First-principles data

## SbIn3Te6 (P21/m)
vdW-DF-cx results
hole mass (harmonic mean over directions): 0.544 m_e

## LiNbRuSi (F-43m)
SG4 results
remark: doubtful: the gap is so narrow that the bands may be inverted
hole mass (harmonic mean over directions): 0.597 m_e

## CuCN (P6mm), +2.4% biaxial strain in the (11-20) plane
SCAN+rVV10 results
hole mass (harmonic mean over directions): 2.136 m_e
energy relative to the unstrained cell: 17.44 meV/atom
mean in-plane stress, positive in tension: 7.951 GPa

## Ga2Te2ClBr (P-1), P-1 order with 50% unlike pairs
rVV10 results
hole mass (harmonic mean over directions): 0.613 m_e
energy relative to the Cm order: 0.298 meV/atom

## Li2MgZnF6 (P4/mmm)
rev-vdW-DF2 results
remark: doubtful
hole mass (harmonic mean over directions): 1.145 m_e

## CaMgLa2O5 (Immm)
GGA-PBEsol results
hole mass (harmonic mean over directions): 1.411 m_e

## α-PbO (P4/nmm), -1% uniaxial strain along [100]
rVV10 results
remark: doubtful
hole mass (harmonic mean over directions): 2.360 m_e

## TlAsP2S6 (P21)
GLLB-SC results
remark: doubtful
hole mass (harmonic mean over directions): 2.372 m_e

## Ca2Al2O5 (Immm)
LDA results
remark: doubtful
hole mass (harmonic mean over directions): 1.502 m_e

## Zr2PdS6 (P-1), on the lattice of Ti2PdS6
MS-B86bl results
remark: doubtful: the gap is so narrow that the bands may be inverted
hole mass (harmonic mean over directions): 0.727 m_e

## calcite-type InBO3 (R-3c), +2% uniaxial strain along [1-100], other dimensions held
GGA-PBEsol results
hole mass (harmonic mean over directions): 1.507 m_e
energy relative to the unstrained cell: 3.550 meV/atom
uniaxial stress, positive in tension: 5.975 GPa

## C10H12As2O8S2 (P-1)
AK13 results
remark: doubtful
hole mass (harmonic mean over directions): 3.491 m_e

## BaSrSbI (R3m)
r²SCAN results
hole mass (harmonic mean over directions): 0.680 m_e
shear modulus (Hill average): 13.18 GPa
Young's modulus (Hill average): 33.12 GPa
elastic constant C11: 44.23 GPa
elastic constant C12: 14.46 GPa

## Cs2PbTe2 (Ibam)
HSE06 results
remark: doubtful
hole mass (harmonic mean over directions): 5.162 m_e

## LiHg2AlSe4 (I-4)
WC results
hole mass (harmonic mean over directions): 0.323 m_e
shear modulus (Hill average): 13.59 GPa
Young's modulus (Hill average): 37.12 GPa
elastic constant C11: 57.77 GPa
elastic constant C12: 42.20 GPa

## CsNa2AsSe4 (I-42m)
SCAN+rVV10 results
hole mass (harmonic mean over directions): 1.737 m_e

## HfGe7N8O4 (Imm2)
mTASK results
remark: doubtful
hole mass (harmonic mean over directions): 0.560 m_e

## gamma-nitrogen (N)
rev-vdW-DF2 results
remark: doubtful
hole mass (harmonic mean over directions): 5.280 m_e

## MgSbF5 (Immm)
r²SCAN results
remark: doubtful
hole mass (harmonic mean over directions): 1.919 m_e

## CaCdNb4O12 (C2/m), -0.5% uniaxial strain along [010]
r²SCAN results
remark: doubtful
hole mass (harmonic mean over directions): 1.878 m_e

## ordered Sr2Zn0.5Cd0.5Si2OS6 (P-4)
r²SCAN results
remark: doubtful
hole mass (harmonic mean over directions): 1.323 m_e

## ordered Ta1.5Nb0.5O5 (Cm), -1.6% biaxial strain in the (001) plane
r²SCAN results
remark: doubtful
hole mass (harmonic mean over directions): 2.105 m_e

## C12H16CdN2S8 (C2/m), +1.6% biaxial strain in the (010) plane, other dimensions held
HSE06+D3(BJ) results
remark: doubtful
hole mass (harmonic mean over directions): 3.027 m_e

## C5H6N2O5 (P-1), +1.2% biaxial strain in the (001) plane
r2SCAN+rVV10 results
hole mass (harmonic mean over directions): 2.118 m_e